Calculated properties

tetragonal Rh4Y3Zr (P4/mmm, No. 123) by MS-B86bl (remark: doubtful: it includes the strain energy of another functional's geometry) => energy of formation -0.82 eV per atom